Calculated properties

HISS run on nitrogen interstitial near the heterointerface of an amorphous HfO2 film on amorphous InGaZn4O7, 0.6 Å into the amorphous HfO2 from interface 2, bonded to 3 O at charge +5, bonded to 1 Hf + 1 In + 1 O + 1 Zn at charge -1 (remark: one site in one model; includes a wider rearrangement of the stack; the defect moves or rebonds away from this site; not converged with the cell's size; its depth differs with its charge; the same calculation in HSE06 missed its lab check) finished: Et − Ev (+2/-1), a-InGaZn4O7 = 3.00 eV
HSE run on Si on N's site with added H near the interface of Si3N4 on the polar faces of GaN, distance from interface 1 3.9 Å, within GaN, (0001) Ga-face in contact with Si3N4 (remark: one site in one model; its depth differs with its charge) finished: spin-only total magnetic moment of the supercell, charge state +3 = 1 Bohr magnetons, largest atomic Hirshfeld spin population, on Ga, charge state +3 = 0.21 Bohr magnetons
transition-state theory on r2SCAN+rVV10 with PBEsol's prefactor run on single ruthenium adatom on Cu(111) whose surface layer is a quarter Co (remark: not checked against measurements; the added element's arrangement is assumed) finished: jump rate per path along the easiest diffusion direction at 25 °C = 5500 s⁻¹, jump rate per path along the easiest diffusion direction at 100 °C = 270000 s⁻¹, jump rate per path along the easiest diffusion direction at 250 °C = 2.3e+07 s⁻¹, jump rate per path along the easiest diffusion direction at 400 °C = 2.7e+08 s⁻¹
r2SCAN+rVV10 run on octafluorocyclobutane adsorbed on bare Ta(110), coverage 0.81 per nm², intact finished: net Bader charge of the adsorbate = -0.12 e, ΔWF on adsorption = -0.22 eV